Computed values

crystal  space group  system  theory  remark  result
Ba$_2$MgAl$_7$  P$\bar{4}$m2  on the lattice of Ba2ZnAl7  DFT (r2SCAN)  doubtful  density of states within about 0.2 eV of the Fermi level 0.256 states/eV per atom
ScAlGe  P$\bar{6}$2m  -  DFT (r2SCAN)  -  phonon-limited resistivity at 300 K 98.2 μΩ cm